compound & space group & system & theory & remark & result \\
\hline
hexagonal Ca$_3$N & P6$_3$/mcm, hexagonal & O at the N position (ON), substituted fraction x = 1/6 & r2SCAN+rVV10 & - & density of states within about 0.4 eV of the Fermi level 0.514 states/eV per atom \\
V2Mn3CoSi2 & R3m & - & DFT-r2SCAN & doubtful: the average over energy may be far from the value at the Fermi level itself, and can even change the other way & density of states within about 0.4 eV of the Fermi level 0.346 states/eV per atom \\
hcp aluminum & - & - & DFT-HSE06 & - & density of states within about 0.4 eV of the Fermi level 0.363 states/eV per atom \\
orthorhombic TaIr & Pmma, orthorhombic & Pt at the Ir position (PtIr) (site 2 of 2), substituted fraction x = 1/12 & DFT-PBEsol & - & density of states within about 0.4 eV of the Fermi level 0.736 states/eV per atom \\
tetragonal ZrTa$_4$C$_5$ & I4/mmm, tetragonal & neutral vacancy on the Ta sublattice (VTa) (site 1 of 2), simulation box of 50 atoms & DFT-HSE06 & - & density of states within about 0.4 eV of the Fermi level 0.217 states/eV per atom \\
MnCoPdAu6 & Cm & - & rVV10 & - & density of states within about 0.4 eV of the Fermi level 0.591 states/eV per atom; spin polarisation near the Fermi level -46.46 %; largest spin moment on one atom 3.893 μB \\
trigonal Mg$_3$Y$_3$PdGa$_2$ & P31m, trigonal & - & rMS-RPBEl & - & density of states within about 0.4 eV of the Fermi level 0.714 states/eV per atom \\
tetragonal ordered ZrCuGe$_{0.5}$Si$_{0.5}$As & P$\bar{4}$m2, tetragonal & neutral antisite As on the Cu sublattice (AsCu) (site 2 of 2), simulation box of 32 atoms & DFT-r2SCAN & - & density of states within about 0.4 eV of the Fermi level 0.257 states/eV per atom \\
cubic yttrium hexaboride & Pm$\bar{3}$m, cubic & W at the Y position (WY), substituted fraction x = 1/4 & DFT-r2SCAN & - & density of states within about 0.4 eV of the Fermi level 0.173 states/eV per atom \\
rhombohedral MoAl$_5$ & R$\bar{3}$c, rhombohedral & Ga at the Al position (GaAl) (next to 9 Al and 3 Mo), substituted fraction x = 1/40 & HISS & - & density of states within about 0.4 eV of the Fermi level 0.197 states/eV per atom \\
C15 TaV$_2$ & - & Co at the vanadium position ($\mathrm{Co_{V}}$), substituted fraction x = 1/16 & DFT-r2SCAN & - & density of states within about 0.4 eV of the Fermi level 0.949 states/eV per atom \\
tetragonal LaPtInGa$_2$ & P4/nmm, tetragonal & neutral vacancy on the Pt sublattice (VPt), simulation box of 30 atoms & HSEsol & - & density of states within about 0.4 eV of the Fermi level 0.345 states/eV per atom \\
FeCo5Al6 & Cmmm & neutral Fe-on-Co antisite (site 2 of 3), 36-atom cell & SG4 & - & density of states within about 0.4 eV of the Fermi level 0.561 states/eV per atom \\
Ti$_2$AlN MAX phase & - & Si at the Al position (SiAl), substituted fraction x = 1/8 & DFT-HSE06 & - & density of states within about 0.4 eV of the Fermi level 0.334 states/eV per atom \\
nine-layer rhombohedral barium ruthenate & - & H at the O position (HO) (site 1 of 2), substituted fraction x = 1/18 & DFT-r2SCAN & - & density of states within about 0.4 eV of the Fermi level 0.564 states/eV per atom \\
PtNb2Te6 & C2/m & Mo substituting for Nb, 1 in 10 & DFT-r2SCAN & - & density of states within about 0.4 eV of the Fermi level 0.262 states/eV per atom \\